DFT results

| compound | space group | theory | result |
|---|---|---|---|
| Na26Li2Mg24RhBi25 | #75 | r2SCAN+rVV10 | density 4.96 g/cm³; energy above competing phases 36 meV/atom; cohesive energy 2.36 eV/atom |
| Nb3C2O2 | P-3m1 | r²SCAN | density 6.71 g/cm³; cohesive energy 7.10 eV/atom; states at Fermi level 0.34 per eV per atom |